First-principles data

[r2SCAN+rVV10] La,F-codoped polar orthorhombic Hf0.5Zr0.5O2 (Pca2₁) with La on 6.25% of cation sites and F on 3.12% of anion sites, mechanically free, single Hf15Zr15La2O62F2 SQS, monodomain, long axis as 1, polarization as 3, sign of P taken from the fluorite reference: clamped-ion piezoelectric constant e33 = 0.60 C/m², internal-strain part of the piezoelectric constant e33 = -2.15 C/m², clamped-ion elastic constant C33 = 425 GPa
[r2SCAN+rVV10] polar orthorhombic (Pca21) ZrO2 with Al on 6.25% of the cation sites and compensating vacancies on 1.56% of the O sites, (111) film at +1% biaxial strain, one quasi-random Zr30Al2O63 cell, single domain, axis 1 the long one and 3 along the polarization as counted from fluorite: clamped-ion piezoelectric constant e33 = 0.55 C/m², internal-strain part of the piezoelectric constant e33 = -1.76 C/m², clamped-ion elastic constant C33 = 428 GPa
[r2SCAN+rVV10] Ca/Ta co-substituted wurtzite GaN with cation-site fractions of 16.7% Ca and 8.33% Ta, zero stress, single Ga36Ca8Ta4N48 SQS, monodomain state: clamped-ion piezoelectric constant e33 = -0.81 C/m², internal-strain part of the piezoelectric constant e33 = 1.86 C/m², clamped-ion elastic constant C33 = 380 GPa
[r2SCAN+rVV10] wurtzite ZnO with Mg on 66.7% of the cation sites, (0001) film at +2% biaxial strain, one quasi-random Mg32Zn16O48 cell, single domain: clamped-ion piezoelectric constant e33 = -0.19 C/m², internal-strain part of the piezoelectric constant e33 = 2.54 C/m², clamped-ion elastic constant C33 = 240 GPa
[r2SCAN+rVV10] Zn/Si co-substituted wurtzite Al0.67Sc0.33N with cation-site fractions of 2.08% Zn and 2.08% Si, zero stress, single Al30Sc16SiZnN48 SQS, monodomain state: clamped-ion piezoelectric constant e33 = -0.53 C/m², internal-strain part of the piezoelectric constant e33 = 3.07 C/m², clamped-ion elastic constant C33 = 366 GPa
[r2SCAN+rVV10] yttrium- and titanium-doped Pca2_1 Hf0.5Zr0.5O2 with the two dopants on 12.5% and 6.25% of the cation sites respectively and 3.12% of the O sites vacant for charge compensation, mechanically free, single Hf13Zr13Y4Ti2O62 SQS, monodomain, long axis as 1, polarization as 3, sign of P taken from the fluorite reference: clamped-ion piezoelectric constant e33 = 0.46 C/m², internal-strain part of the piezoelectric constant e33 = -1.14 C/m², clamped-ion elastic constant C33 = 438 GPa
[r2SCAN+rVV10] Sb-doped polar orthorhombic Hf0.5Zr0.5O2 (Pca2₁) with Sb on 18.8% of cation sites and charge-compensating vacancies on 4.69% of O sites, mechanically free, single Hf13Zr13Sb6O61 SQS, monodomain, long axis as 1, polarization as 3, sign of P taken from the fluorite reference: clamped-ion piezoelectric constant e33 = 0.65 C/m², internal-strain part of the piezoelectric constant e33 = -1.64 C/m², clamped-ion elastic constant C33 = 390 GPa
[r2SCAN+rVV10] wurtzite ZnO with Mg on 50% of the cation sites, (0001) film at -2% biaxial strain, one quasi-random Zn24Mg24O48 cell, single domain: clamped-ion piezoelectric constant e33 = -0.45 C/m², internal-strain part of the piezoelectric constant e33 = 1.66 C/m², clamped-ion elastic constant C33 = 316 GPa
[r2SCAN+rVV10] wurtzite AlN with Y on 16.7% of the cation sites, (0001) film at +2% biaxial strain, one quasi-random Al40Y8N48 cell, single domain: clamped-ion piezoelectric constant e33 = -0.38 C/m², internal-strain part of the piezoelectric constant e33 = 2.53 C/m², clamped-ion elastic constant C33 = 381 GPa
[r2SCAN+rVV10] polar orthorhombic (Pca21) ZrO2 with N on 3.12% of the anion sites and H on 3.12% of the anion sites, stress-free, Zr32O60N2H2 cell, single domain, axis 1 the long one and 3 along the polarization as counted from fluorite: clamped-ion piezoelectric constant e33 = 0.64 C/m², internal-strain part of the piezoelectric constant e33 = -1.87 C/m², clamped-ion elastic constant C33 = 424 GPa
[r2SCAN+rVV10] Sc-doped polar orthorhombic ZrO2 (Pca2₁) with Sc on 6.25% of cation sites and charge-compensating vacancies on 1.56% of O sites, (001) thin film under -2% epitaxial strain, equal biaxial, one Zr30Sc2O63 SQS supercell, single-domain, Cartesian 1 along the longest lattice vector of the polar cell, 3 along +P with fluorite as the zero of polarization (remark: functionals disagree widely): clamped-ion piezoelectric constant e33 = 0.66 C/m², internal-strain part of the piezoelectric constant e33 = -1.42 C/m²
[r2SCAN+rVV10] wurtzite ZnO with Li on 8.33% of the cation sites and Ga on 8.33% of the cation sites, stress-free, one quasi-random Zn40Li4Ga4O48 cell, single domain: clamped-ion piezoelectric constant e33 = -0.60 C/m², internal-strain part of the piezoelectric constant e33 = 1.92 C/m², clamped-ion elastic constant C33 = 307 GPa